First-principles data

Crystal; Space group; System; Theory; Result
InGa2N2As; P3m1; +3.6% biaxial strain in the (10-10) plane; MN15-L; near-Fermi-level density of states (DOS, window half-width ≈ 0.2 eV) 0.093 states/eV per atom
trigonal InGaTe; P3m1, #156; -; PBEsol; "near-Fermi-level density of states (DOS, window half-width ≈ 0.2 eV) 0.334 states/eV per atom; mean magnitude of the group velocity on the Fermi surface 8.682 10⁵ m/s"
trigonal VSn2S2Se4; P3m1, #156; -; rVV10; "near-Fermi-level density of states (DOS, window half-width ≈ 0.2 eV) 0.499 states/eV per atom; spin polarisation in the vicinity of the Fermi level 72.99 %; maximum atom-resolved spin moment 1.393 μB"
monoclinic Zr2P2O; C2/m, #12; under biaxial strain of -1% in the (100) plane; HSE06; "near-Fermi-level density of states (DOS, window half-width ≈ 0.2 eV) 0.109 states/eV per atom; total energy per atom referenced to zero strain 2.703 meV atom⁻¹; ⟨σ∥⟩ (tension positive) -2.356 GPa"
Ta2Mo3; Fmmm; -; HSEsol; near-Fermi-level density of states (DOS, window half-width ≈ 0.2 eV) 0.468 states/eV per atom
orthorhombic Ti2PtAl5; Cmmm, #65; -; optB88-vdW; near-Fermi-level density of states (DOS, window half-width ≈ 0.2 eV) 0.399 states/eV per atom
La2PtTe; R-3m; -; PBEsol; "near-Fermi-level density of states (DOS, window half-width ≈ 0.2 eV) 0.571 states/eV per atom; mean magnitude of the group velocity on the Fermi surface 3.042 10⁵ m/s"
MgLa2Al7; P-4m2; -; PBEsol; "near-Fermi-level density of states (DOS, window half-width ≈ 0.2 eV) 0.539 states/eV per atom; Hill shear modulus 31.28 GPa; modulus of elasticity (Hill average) 81.54 GPa; elastic stiffness coefficient c11 95.13 GPa; elastic stiffness coefficient c12 51.67 GPa; elastic stiffness coefficient c13 55.65 GPa"
tetragonal SrCu2In2; I4/mmm, #139; keeping the SrIr2In2 lattice; PBEsol; "near-Fermi-level density of states (DOS, window half-width ≈ 0.2 eV) 0.508 states/eV per atom; direction-averaged Drude plasma frequency 5.956 eV; in-plane Drude plasma frequency 6.352 eV; Drude plasma frequency for light polarized along c 5.071 eV; direction-averaged ρλ 11.30 10⁻¹⁶ Ω m²; ρ0λ within the basal plane 9.872 10⁻¹⁶ Ω m²"
orthorhombic NbRuIrCo; Pmmm, #47; 3 GPa; SCAN; "near-Fermi-level density of states (DOS, window half-width ≈ 0.2 eV) 0.750 states/eV per atom; mean magnitude of the group velocity on the Fermi surface 4.267 10⁵ m/s"
cubic OsIr7; Fm-3m, #225; -; optB86b-vdW; near-Fermi-level density of states (DOS, window half-width ≈ 0.2 eV) 0.903 states/eV per atom
orthorhombic ordered Ba0.5Sr0.5Mg2InGa; Amm2, #38; -; r²SCAN; near-Fermi-level density of states (DOS, window half-width ≈ 0.2 eV) 0.490 states/eV per atom